* wurtzite GaN, (Mn<sub>Ga</sub>–Sc<sub>Ga</sub>) defect complex, charge +2, spin 1, about Cs symmetry, nucleus: Ga with 4 N at 1.92 to 2.04 Å, 3.21 Å from the atom with the most spin, mean of 2 alike: PBEsol on HSE06 geometries C<sub>Q</sub>(⁶⁹Ga) 27.7 MHz, atomic spin population (Voronoi partitioning) 0.010 electrons
* β-Ga<sub>2</sub>O<sub>3</sub>, (Sn<sub>Ga</sub>–O<sub>i</sub>) defect complex, charge 0, spin 1/2, on the Ga site with 6 O at a mean 2.00 Å, about C1 symmetry, nucleus: Ga with 6 O at 1.86 to 2.20 Å, 3.37 Å from the atom with the most spin: r2SCAN on HSE06 geometries (remark: this charge is never the stable one) C<sub>Q</sub>(⁶⁹Ga) -24.2 MHz, atomic spin population (Voronoi partitioning) -0.002 electrons